Simulation summary

Calculations on one impact of a neutral 25 eV Ar atom on isolated h-BN monolayer (incident along the normal, on a line that passes 0.08 Å from N at the top and 1.38 Å from B at the top, slab at 0 K) with r2SCAN molecular dynamics (remark: not checked against measurements; one trajectory, not a mean) yield a kinetic energy of the reflected Ar of 2.65 eV, a share of its energy that the reflected Ar keeps of 10.6 %, an exit angle of the reflected Ar (from the normal) of 7 degrees and a scattering angle of the reflected Ar (from its incident direction) of 173 degrees.
With HSE06 hybrid DFT, we obtain for a Pd dopant on a Ti site (PdTi) in anatase TiO2 (remark: this charge state isn't settled) a distance from the Pd atom to its nearest neighbour, O (charge +1) of 1.92 Å, a displacement of the Pd atom from the lattice site (charge +1) of 0.06 Å, a distance from the Pd atom to its nearest neighbour, O (charge 0) of 1.97 Å, a displacement of the Pd atom from the lattice site (charge 0) of 0.00 Å, a distance from the Pd atom to its nearest neighbour, O (charge -1) of 1.98 Å and a displacement of the Pd atom from the lattice site (charge -1) of 0.00 Å.
Calculations on polar Pca2₁ ZrO2 containing Gd on 12.5% of cation sites together with compensating O-site vacancies on 3.12% of O sites (biaxially strained (+2%) (001) film, single Zr28Gd4O62 SQS, coherent polarization reversal by exchange of the polar and nonpolar spacer layers) with DFT-LDA (remark: not checked against measurements; a more distorted form of the stress-free polar phase is lower) yield a switching barrier of 22.2 meV per formula unit, an energy of the reversed state relative to the start, with the dopants left in place of 20.5 meV per formula unit and a spontaneous polarization (half the charge switched along c) of 39.9 μC/cm².
With PBEsol molecular dynamics, we obtain for one impact of a neutral 25 eV Kr atom on (2×1)-O phase on Mo(110), with half a monolayer of O in threefold hollow sites (incident along the normal, on a line that passes 0.97 Å from Mo 0.1 Å below the top and 1.70 Å from Mo at the top, slab at 0 K) (remark: not checked against measurements; one trajectory, not a mean) a number of the slab's bonds left broken of 0.00.
Calculations on a single Au atom adsorbed at the B step edge (triangular microfacet) of Ru(0001) with DFT (PBEsol) (remark: the same calculation in r2SCAN+rVV10 missed its lab check on barriers) yield a hopping barrier on the upper terrace of 0.126 eV, a hopping barrier along the step's foot of 0.538 eV, a barrier for descending the step by a hop, from its upper edge of 0.424 eV and a Ehrlich-Schwoebel barrier by a hop (descent saddle less terrace saddle) of 0.309 eV.
With r2SCAN on HSE06 geometries, we obtain for a C dopant on an O site complexed with a C dopant on an Al site (CO–CAl) in alpha-Al2O3 (R-3c) (charge 0, spin 1/2, about C1 symmetry, nucleus: O with 1 C at 1.36 Å and 3 Al at 1.93 to 2.23 Å, 2.36 Å from the atom with the most spin) (remark: in a test radical the isotropic part was over 25% off the all-electron value) an isotropic ¹⁷O hyperfine coupling a of -16.4 MHz and an axial ¹⁷O hyperfine coupling b (A∥ = a + 2b) of -5.23 MHz.
With ωB97M-V/SMD//B3LYP-D4, we obtain for the reaction of H3PO4 with GaCl2(H2O)–NH2 (model compound for GaN) that cleaves the Ga–N linkage in aqueous solution (with 3 extra explicit water molecules and 1 M etchant, route where the new group first attaches to the metal) (remark: this method missed its lab check; the metal has fewer neighbors than in many solids, so may react far more easily than its film; the metal may hold too few waters; ωB97M-V's barriers on metals are below measured ones) a Gibbs energy barrier at 25 °C (largest rise from the reactants or any minimum reached first) of 50.6 kJ/mol and a log10 of the Eyring rate per bond in s⁻¹ (25 °C, 1 mol/L of etchant) of 3.9.
With r2SCAN meta-GGA, we obtain for the recoil ejection of HfF from the surface of rearranged form of amorphous HfO2 with F (kick along the outward normal to the group HfF as a whole with ligands that it shared with its neighbours, which has 4 Hf-O, 2 Hf-F and 1 F-Hf bonds to the surface and whose Hf lies 3.49 Å below the highest atom, 1.19 nm² cell at 0 K) (remark: a learned potential made the glass) a mean length of its Hf-O bonds to the surface (before the kick) of 2.10 Å, a mean length of its Hf-F bonds to the surface (before the kick) of 2.25 Å, a length of its F-Hf bond to the surface (before the kick) of 2.11 Å, a Hf-F bond length within the group (before the kick) of 2.08 Å, a total Bader charge of the group (before the kick) of 1.96 e and a Bader charge of the kicked Hf (before the kick) of 2.69 e.
Calculations on Cu on Y's site in cubic Y2O3 (Ia-3) (on the Y site with 6 O neighbours at a mean 2.28 Å, net spin 1 μB at charge -1 and 0 μB at charge -2) with HSE06 + one-dimensional multiphonon theory (remark: it has rearranged away from the named sites; the host also self-traps holes; other routes probably dominate; depends on where the coupling is taken; such values missed their lab check badly, and real capture can be far faster) yield a direct multiphonon capture cross-section at 300 K (hole capture at charge -2) of 7.8e-21 cm², a direct multiphonon capture cross-section at 150 K (hole capture at charge -2) of 2.7e-22 cm², a direct multiphonon capture cross-section at 450 K (hole capture at charge -2) of 1.7e-19 cm², a direct multiphonon capture coefficient at 300 K (hole capture at charge -2) of 5.4e-14 cm³/s and an activation energy of the capture cross-section near 300 K (hole capture at charge -2) of 0.18 eV.
With HSE06 hybrid DFT, we obtain for Ta on Hf's site next to a vacancy of O in HfZrO4 (Pc) (polar orthorhombic phase, Hf and Zr in alternate (001) planes, charge 0, spin 1/2, on the O site with 2 Hf and 2 Zr at a mean 2.19 Å, about C1 symmetry, nucleus: O with 2 Hf at 2.03 to 2.13 Å and 1 Zr at 2.16 Å, 3.5 Å from the atom with the most spin) an isotropic ¹⁷O hyperfine coupling a of -4.21 MHz, an axial ¹⁷O hyperfine coupling b (A∥ = a + 2b) of -1.53 MHz, a quadrupole coupling eQVzz/h of ¹⁷O of 1.40 MHz, a field-gradient asymmetry η of 0.54, a net spin on the atom (in its Voronoi cell) of 0.016 electrons and a net s spin on the atom (in its PAW sphere) of 0.001 electrons.
With r2SCAN meta-GGA, we obtain for an O atom (bonded to 2 In, 1 Ga and 1 Zn; 2.87 Å from the defect) at an O vacancy with one H 2.1 Å away (charge -1; as H on metal; the missing O was bonded to 1 Ga and 3 Zn; the metals nearest to the vacant site are Ga at 1.5 Å, Zn at 1.7 Å, Zn at 1.8 Å, Zn at 2.0 Å and Zn at 3.3 Å) in In-Ga-Zn oxide (amorphous, 1:1:2 metal atomic ratio) (remark: not checked against measurements; a learned potential made the glass; it may ionize in a larger cell; metals trap two of the electrons, and in HSE06 such forms are almost never as stable as charge +1; without the cell's charged background, about 0.2 eV higher per unit of positive charge; with the core hole its sign may differ) an initial-state O 1s binding-energy shift (relative to its element's mean in the defect-free film) of -0.07 eV and an initial-state O 1s binding-energy shift (relative to the same atom without the defect) of -0.12 eV.
Calculations on one impact of a neutral 25 eV Cl atom on Si(100)-2×1 fully covered by F-Si-Si-F dimers (normal incidence, aim point 0.1 Å from the highest-lying Si, line–atom distances 0.59 Å (F, 1.5 Å above top) and 0.10 Å (Si, at top), 0 K slab) with r2SCAN molecular dynamics (remark: one trajectory, not a mean) yield a greatest depth of the Cl (below the host's highest atom, negative above it) of 0.42 Å, a closest approach of the projectile to any F atom of 1.35 Å, a closest approach of the projectile to any Si atom of 1.83 Å, a greatest recoil energy of any of the slab's Si atoms of 8.37 eV and a greatest recoil energy of any of the slab's F atoms of 14.74 eV.